{"formula": "SiOCH, modeled as methylated amorphous SiO2 with 2.8 Si-CH3 and 1.4 OH per nm²", "case": "reaction O-H* + Ru(chd)(CO)3 → O-Ru(CO)3(chd·H)* (Ru(chd)(CO)3 = tricarbonyl(1,3-cyclohexadiene)ruthenium) at a full inhibitor layer of bis(dimethylamino)dimethylsilane (bound by SiMe2(NMe2)2 + H* → SiC4H12N* + C2H7N; 0.7 per nm²), A = 1.45 nm², P = 10 Pa", "xc": "transition-state theory on ωB97M-V//r2SCAN+rVV10", "remark": "not checked against measurements; from a constrained structure, not a true saddle; one patch of a glass that a learned potential made; the slab may have a lower form; with estimated vibrations", "log10 of the rate constant from the adsorbed state in s⁻¹ at 250 °C": -20.6}